Task: estimate the r²SCAN+U result for Li$_2$CoTiO$_4$ [C2, monoclinic].
Answer: magnetic moment 0.00 μ_B/atom

Task: estimate the DFT (PBE) result for Sm$_2$SCl$_4$ [C2/c, monoclinic] (remark: 4f moments left out).
Answer: magnetic moment 0.00 μ_B/atom

Q: What does r2SCAN meta-GGA give for Ba$_3$Mn$_4$Ni$_2$P$_6$ [Fmmm, orthorhombic]?
A: The magnetic moment is 0.00 μ_B/atom.

Task: estimate the r²SCAN+rVV10 result for Ba3Nb2O8 [Cm].
Answer: magnetic moment 0.00 μ_B/atom

Q: What does DFT (PBE) give for Mn$_3$W$_2$O$_{12}$ [P$\bar{3}$, trigonal]?
A: The magnetic moment is 0.18 μ_B/atom.

Task: estimate the r²SCAN+rVV10 result for BaMg$_2$As$_2$ [I4/mmm, tetragonal].
Answer: magnetic moment 0.00 μ_B/atom

Task: estimate the r²SCAN+D4 result for GeAsS [P$\bar{3}$m1, trigonal].
Answer: magnetic moment 0.00 μ_B/atom

Q: What does r2SCAN meta-GGA give for TaFe$_5$Al$_2$ [I4$_1$md, tetragonal]?
A: The magnetic moment is 0.00 μ_B/atom.

Task: estimate the r2SCAN meta-GGA result for Dy$_3$CoGaS$_7$ [P6$_3$, hexagonal] (remark: 4f moments left out).
Answer: magnetic moment 0.00 μ_B/atom

Task: estimate the r2SCAN meta-GGA result for Na$_2$SrCdSb$_2$ [Pmc2$_1$, orthorhombic].
Answer: magnetic moment 0.00 μ_B/atom

Task: estimate the DFT (PBE) result for BC$_8$N [R3m, rhombohedral].
Answer: magnetic moment 0.00 μ_B/atom

Task: estimate the r2SCAN meta-GGA result for YbCoGa5 [P4/mmm].
Answer: magnetic moment 0.00 μ_B/atom

Q: What does r²SCAN+rVV10 give for CdIrTe$_2$Cl [Pca2$_1$, orthorhombic]?
A: The magnetic moment is 0.00 μ_B/atom.

Task: estimate the DFT (PBE) result for As$_2$O$_3$ [Pnn2, orthorhombic].
Answer: magnetic moment 0.00 μ_B/atom

Task: estimate the PBE0 result for KCaF$_3$ [R3c, rhombohedral].
Answer: magnetic moment 0.00 μ_B/atom

Task: estimate the r2SCAN meta-GGA result for LiTlZn$_2$O$_4$ [I$\bar{4}$2m, tetragonal].
Answer: magnetic moment 0.00 μ_B/atom

Task: estimate the r2SCAN meta-GGA result for Cu$_2$AuGa [P4/nmm, tetragonal].
Answer: magnetic moment 0.00 μ_B/atom

Task: estimate the DFT (PBE) result for MoBe$_3$ [R$\bar{3}$m, rhombohedral].
Answer: magnetic moment 0.00 μ_B/atom

Q: What does r2SCAN meta-GGA give for CaNH [Pnma, orthorhombic]?
A: The magnetic moment is 0.00 μ_B/atom.

Q: What does r2SCAN meta-GGA give for LaCuAl3 [I4mm]?
A: The magnetic moment is 0.00 μ_B/atom.

Q: What does r2SCAN meta-GGA give for UAl$_2$ [P6$_3$/mmc, hexagonal]?
A: The magnetic moment is 0.00 μ_B/atom.

Task: estimate the r²SCAN+rVV10 result for La$_8$Ru$_3$I$_4$ [R$\bar{3}$m, rhombohedral].
Answer: magnetic moment 0.00 μ_B/atom

Task: estimate the r2SCAN meta-GGA result for FeCo$_3$Ga [R3m, rhombohedral].
Answer: magnetic moment 1.58 μ_B/atom

Task: estimate the r²SCAN+rVV10 result for As$_2$S$_3$ [Cm, monoclinic].
Answer: magnetic moment 0.00 μ_B/atom

Task: estimate the r2SCAN meta-GGA result for CaPuF$_6$ [Amm2, orthorhombic] (remark: the magnetic order is undecided).
Answer: magnetic moment 0.50 μ_B/atom

Task: estimate the r2SCAN meta-GGA result for A15 Nb$_3$Sb.
Answer: magnetic moment 0.00 μ_B/atom

Task: estimate the r²SCAN+D4 result for MoTeS [I$\bar{4}$m2, tetragonal].
Answer: magnetic moment 0.00 μ_B/atom

Q: What does r²SCAN+rVV10 give for K2ZnF4 [I4/mmm]?
A: The magnetic moment is 0.00 μ_B/atom.

Task: estimate the r²SCAN+rVV10 result for Se10I2 [C2].
Answer: magnetic moment 0.00 μ_B/atom

Q: What does r2SCAN meta-GGA give for RbLuTe2 [R-3m]?
A: The magnetic moment is 0.00 μ_B/atom.

Task: estimate the r2SCAN meta-GGA result for RbLiMoO$_4$ [Cc, monoclinic].
Answer: magnetic moment 0.00 μ_B/atom

Task: estimate the r2SCAN meta-GGA result for Na2GeIrO6 [P21/c].
Answer: magnetic moment 0.00 μ_B/atom